HSE06 hybrid DFT run on Yb3SbN in Pm-3m finished: calculated VBM–CBM gap = 0.00 eV